DFT results

formula; space group; theory; reflectance (450 nm) [%]; reflectance (550 nm) [%]; reflectance (633 nm) [%]; reflectance (650 nm) [%]
MnPd3; Fm-3m; r²SCAN; 59; 60; 61; 61